DFT results

ilmenite LiNbO3, bismuth substituting for niobium, 1 in 8 by r²SCAN+rVV10 -> substitution energy 7.75 eV
eta-carbide-type Ti4Ni2O, hafnium substituting for titanium (16-fold site), 1 in 16 by r²SCAN (remark: doubtful) -> substitution energy 0.14 eV
cubic Co3NiMn4 [Im-3m] by RPA@PBEsol (remark: doubtful: it includes the strain energy of another functional's geometry) -> formation energy -0.10 eV per atom
quaternary Heusler CrFeCoGa [F-43m] by MS-PBEl (remark: doubtful) -> density of states within about 0.4 eV of the Fermi level 0.511 states/eV per atom, spin polarisation near the Fermi level 74.80 %, largest spin moment on one atom 2.377 μB
tetragonal ScTi3As2 [I4mm], neutral arsenic on the titanium site (5-fold site), 30-atom cell by AM05 -> density of states within about 0.4 eV of the Fermi level 0.853 states/eV per atom
hexagonal Ti2SnN [P6_3/mmc], neutral titanium monovacancy, 32-atom cell, from the pure elements by AM05 (remark: doubtful: it includes the strain energy of another functional's geometry) -> formation energy 2.50 eV
orthorhombic AuAg2 [Fddd], copper substituting for silver (next to 8 Ag and 4 Au), 1 in 16 by HSE -> substitution energy 0.19 eV
Pd2CuAl3 [P-3m1], (11-20) surface, 4.3 Å film by GGA-PBEsol -> surface energy 1.36 J/m²
BaTiO3 [C2221], Pd substituting for Ti (site 1 of 2), 1 in 6 by SevenNet-0 (machine-learned potential) -> substitution energy 8.53 eV
rhombohedral FeCu2Al4(0001) surface [R-3m], 13.2 Å film by PBEsol+SOC (remark: doubtful) -> work function 4.25 eV
hexagonal Sc3Rh2In3 [P-62m], iridium substituting for rhodium, 1 in 6 by r²SCAN+SOC -> density of states within about 0.4 eV of the Fermi level 0.570 states/eV per atom
hexagonal Ir3Co [P-6m2], nickel substituting for cobalt, 1 in 9 by r²SCAN -> density of states within about 0.4 eV of the Fermi level 1.002 states/eV per atom, spin polarisation near the Fermi level -0.77 %, net spin moment of the cell 21.28 μB, largest spin moment on one atom 2.117 μB